Calculated properties

compound  case  method  remark  EA [eV]
GaSbTe3  two-dimensional structure, with the lattice vectors of InSbTe3  AM05  doubtful  4.75
BiInSe3  sheet, +0.8% biaxial strain in its plane  PBE  doubtful  5.10
In4TeSeS2  sheet, +2% uniaxial strain in its plane, at right angles to a shortest lattice vector, other dimensions held  PBEsol  doubtful  4.54
SnGeSeTe  two-dimensional structure  HSE06@PBE  doubtful  3.18